{"formula": "CaGaAl2", "sg": "Pnma", "case": "(001) surface, 11.3 Å film", "xc": "DFT-r2SCAN", "remark": "doubtful", "electronic density of states near the Fermi level (within about 0.2 eV) [states/eV per atom]": 0.394}
{"formula": "trigonal Pt8Ag", "sg": "P-31m", "xc": "DFT-PBEsol", "electronic density of states near the Fermi level (within about 0.2 eV) [states/eV per atom]": 1.450}
{"formula": "(100) monoclinic Fe4Pt2Pd3 surface", "sg": "C2/m", "case": "slab thickness = 12.0 Å", "xc": "DFT-PBEsol", "electronic density of states near the Fermi level (within about 0.2 eV) [states/eV per atom]": 0.964, "maximum local spin moment [μ_B]": 3.162}
{"formula": "Zr5In", "sg": "Cmmm", "case": "(010) surface, 20.4 Å film", "xc": "vdW-DF3-opt2", "electronic density of states near the Fermi level (within about 0.2 eV) [states/eV per atom]": 1.374}
{"formula": "(311) cubic NbIr3 surface", "sg": "Pm-3m", "case": "slab thickness = 4.7 Å", "xc": "DFT-PBEsol", "electronic density of states near the Fermi level (within about 0.2 eV) [states/eV per atom]": 0.887}
{"formula": "(001) tetragonal Ta4In surface", "sg": "I4/m", "case": "slab thickness = 5.2 Å", "xc": "WC", "remark": "doubtful", "electronic density of states near the Fermi level (within about 0.2 eV) [states/eV per atom]": 1.110}
{"formula": "(10-10) hexagonal Ca2Zn3Al surface", "sg": "P63/mmc", "case": "slab thickness = 4.8 Å", "xc": "DFT-r2SCAN", "remark": "doubtful", "electronic density of states near the Fermi level (within about 0.2 eV) [states/eV per atom]": 0.682}
{"formula": "V3Ga2", "sg": "P4/mbm", "case": "(100) surface, 6.5 Å film", "xc": "r²SCAN+SOC", "electronic density of states near the Fermi level (within about 0.2 eV) [states/eV per atom]": 0.935}
{"formula": "(110) cubic MgPtNiAl surface", "sg": "F-43m", "case": "slab thickness = 12.8 Å", "xc": "DFT-HSE06", "electronic density of states near the Fermi level (within about 0.2 eV) [states/eV per atom]": 0.392}
{"formula": "rhombohedral BaIrRhCu", "sg": "R3m", "xc": "DFT (LDA)", "electronic density of states near the Fermi level (within about 0.2 eV) [states/eV per atom]": 1.191, "average vF [10⁵ m/s]": 2.070, "maximum local spin moment [μ_B]": 0.001}
{"formula": "TaPd2Zn", "case": "(110) film, about 8 Å thick, with Pt for the outermost Pd", "xc": "DFT-r2SCAN", "electronic density of states near the Fermi level (within about 0.2 eV) [states/eV per atom]": 0.696}
{"formula": "(110) monoclinic Y3Cu4Zn2 surface", "sg": "C2/m", "case": "slab thickness = 11.6 Å", "xc": "HISS", "electronic density of states near the Fermi level (within about 0.2 eV) [states/eV per atom]": 0.579}
{"formula": "(10-10) hexagonal Mg3Y3CuZn2 surface", "sg": "P-62m", "case": "slab thickness = 19.2 Å", "xc": "DFT-HSE06", "electronic density of states near the Fermi level (within about 0.2 eV) [states/eV per atom]": 0.717}
{"formula": "platinum", "case": "(111) slab, roughly 9 Å in thickness, outermost Pt sites occupied by Ni", "xc": "HISS", "remark": "doubtful: the cells may be in different spin or electronic states, so their differences needn't come from the stated change", "electronic density of states near the Fermi level (within about 0.2 eV) [states/eV per atom]": 0.373, "spin polarisation in the vicinity of the Fermi level [%]": -15.41, "maximum local spin moment [μ_B]": 0.981}
{"formula": "LaIn", "case": "(110) slab, roughly 14 Å in thickness, outermost In sites occupied by Ag", "xc": "DFT (LDA)", "electronic density of states near the Fermi level (within about 0.2 eV) [states/eV per atom]": 0.783}
{"formula": "CaMn4Ge6", "sg": "I-42m", "case": "(001) surface, 13.1 Å film", "xc": "DFT-HSE06", "electronic density of states near the Fermi level (within about 0.2 eV) [states/eV per atom]": 0.403, "spin polarisation in the vicinity of the Fermi level [%]": -30.09, "maximum local spin moment [μ_B]": 3.481}